Calculated properties

TiTaCo6 (P4/mmm) (+2.4% uniaxial strain along [100]) was studied in RPBE, where its volume equals 12.1 Å³/atom.
Within PBEsol, Li3Br2I (I4/mmm) is found to have a computed band gap of 4.32 eV.
HfNb3Si3Ge (Pm) was studied in PBEsol, where its volume equals 15.9 Å³/atom.
Measurements on CoGe2 (face-centered orthorhombic) at ambient pressure find a density of 7.5 g/cm³. CoGe2 (P-3m1) (at 4 GPa) was studied in PBEsol, where its lattice constant a equals 2.938 Å, its lattice constant c equals 5.486 Å, its density equals 8.269 g/cm³, its mean distance to the nearest neighbour equals 2.369 Å and its mean distance from the Ge site to its 3 nearest neighbours equals 2.369 Å.
PtCuIr (F-43m) was studied in PBEsol, where its energy of formation equals 0.62 eV/atom.
Within PBE, WRuIrCo (Pmmm) ([100] axis strained uniaxially by -1.5%) is found to have a density of states within about 0.2 eV of the Fermi level of 0.512 states/eV per atom and a mean Fermi velocity of 4.744 10⁵ m/s.
Within HSE06@PBE, rhombohedral cesium trichlorogermanate (R3m) (biaxially strained by +1.5% in the (0001) plane, cell otherwise fixed) is found to have a computed band gap of 2.97 eV.
Within EAM (force field), B2 nickel monoaluminide ((111) biaxial strain, ε = +0.8%) (remark: without LO-TO splitting) is found to have a top optical phonon of 326 cm-1.
Within SevenNet-0 (machine-learned potential), CuFeSe2 (copper iron diselenide) (P-42m) ((001) biaxial strain, ε = -1.5%) is found to have an energy relative to the unstrained cell of 1.011 meV/atom and a mean in-plane stress, positive in tension of -0.510 GPa.
Na3Cl2Br (Immm) was studied in PBE, where its density equals 2.488 g/cm³, its mean distance to the nearest neighbour equals 2.851 Å, its lattice constant a equals 4.097 Å, its lattice constant b equals 5.817 Å, its lattice constant c equals 12.31 Å and its mean distance from the Na site to its 6 nearest neighbours equals 2.903 Å.
Within PBE, In2AlN3 (P-3m1) (remark: doubtful) is found to have a mean electronic relative permittivity of 8.698 and a long-wavelength refractive index (mean over directions) of 2.949.
Within PBE, Li2TaNbO6 (R-3) (remark: doubtful: it includes the strain energy of another functional's geometry) is found to have an energy of formation of -2.75 eV/atom.